RPBE at r²SCAN's lattice predicts that Ti on Hf's site next to interstitial O in monoclinic HfO2 [P21/c] (charge +1, C1 symmetry) has an O-O bond distance at the defect site of 1.410 Å.